Formula  Symmetry  Case  Theory  Shortest B-C distance [Å]  Distance of B from the nearest ideal C site [Å]  Length of B's hop [Å]
TiC  #225  B<sub>i</sub> diffusion, highest-energy TS for 3D migration, B neighbors: 2 C  r2SCAN  1.46  1.53  2.17